KTaOF4 (Immm) was studied in r2SCAN meta-GGA, where its electronic permittivity equals 2.26, its lowest optical vibration equals -83 cm⁻¹, its highest vibration at Γ, with the longitudinal shift equals 827 cm⁻¹, its largest principal refractive index equals 1.69 and its largest principal Born charge of Ta equals 9.62 e.

ReAsO6 (R-3) was studied in r2SCAN meta-GGA, where its electronic permittivity equals 7.14, its lowest optical vibration equals 179 cm⁻¹, its highest vibration at Γ, with the longitudinal shift equals 982 cm⁻¹ and its width of negative permittivity between 770 and 1250 cm⁻¹ equals 127 cm⁻¹.

Within r2SCAN meta-GGA, Te2SeO7 (Pnma) is found to have an electronic permittivity of 3.88.

Within r2SCAN meta-GGA, RbAuBr3 (C2/m) is found to have an electronic permittivity of 9.88.

Within r2SCAN meta-GGA, ZrOF2·3H2O (Cmcm) is found to have an electronic permittivity of 2.63.

ZrTi2O6 (Imma) was studied in r2SCAN meta-GGA, where its electronic permittivity equals 5.91, its lowest optical vibration equals -36 cm⁻¹, its highest vibration at Γ, with the longitudinal shift equals 821 cm⁻¹, its largest principal refractive index equals 2.55 and its largest principal Born charge of Zr equals 6.92 e.

pyrochlore Sm2Zr2O7 was studied in r2SCAN meta-GGA, where its electronic permittivity equals 4.43, its lowest optical vibration at Γ equals 42 cm⁻¹, its highest vibration at Γ, with the longitudinal shift equals 763 cm⁻¹ and its mean frequency of the polar vibrations equals 136 cm⁻¹.

TlNi2S3 (P-3m1) was studied in r2SCAN meta-GGA, where its electronic permittivity equals 24.80.

Within r2SCAN meta-GGA, ThSe2 (P4/n) is found to have an electronic permittivity of 8.99, a lowest optical vibration of 48 cm⁻¹, a highest vibration at Γ, with the longitudinal shift of 220 cm⁻¹, a total width of the hyperbolic ranges of 56 cm⁻¹ and a lowest polar vibration of 50 cm⁻¹.

Sr7ClF13 (P3) was studied in r2SCAN meta-GGA, where its electronic permittivity equals 2.35, its lowest optical vibration at Γ equals 61 cm⁻¹, its highest vibration at Γ, with the longitudinal shift equals 409 cm⁻¹ and its mean frequency of the polar vibrations equals 143 cm⁻¹.

ThNF (P4/nmm) was studied in HSE06 hybrid DFT, where its electronic permittivity equals 4.58, its lowest optical vibration at Γ equals 117 cm⁻¹ and its highest vibration at Γ, with the longitudinal shift equals 659 cm⁻¹.

Within r2SCAN meta-GGA, K2WSe4 (Pnma) is found to have an electronic permittivity of 5.04.

Within r2SCAN meta-GGA, KBrO3 (R3m) is found to have an electronic permittivity of 2.76, a lowest optical vibration at Γ of 98 cm⁻¹, a highest vibration at Γ, with the longitudinal shift of 841 cm⁻¹ and a mean frequency of the polar vibrations of 120 cm⁻¹.

Within r2SCAN meta-GGA, NaLiWO4 (Imma) is found to have an electronic permittivity of 2.92, a lowest optical vibration of 84 cm⁻¹, a highest vibration at Γ, with the longitudinal shift of 942 cm⁻¹ and a frequency of Li in step with its own copies of 258 cm⁻¹.

Within r2SCAN meta-GGA, NaAsF6 (R-3) is found to have an electronic permittivity of 1.90.

Within HSE06 hybrid DFT, Ca2WO5 (P21/c) is found to have an electronic permittivity of 3.83, a lowest optical vibration at Γ of 61 cm⁻¹, a highest vibration at Γ, with the longitudinal shift of 891 cm⁻¹ and a mean frequency of the polar vibrations of 145 cm⁻¹.